Computed values

[r2SCAN+U] RbNaCr2O4 (R-3m, rhombohedral): volume = 11.6 Å³ per atom
[GGA-PBE] V3Fe3BeB2 (P-62m, hexagonal): bulk modulus = 245 GPa
[r2SCAN+U] NaV2F6 (Pc): density = 3.37 g/cm³, energy above competing phases = 24 meV/atom
[r2SCAN+U+rVV10] vanadyl molybdate (P4/n, tetragonal): density = 4.25 g/cm³, energy above competing phases = 5 meV/atom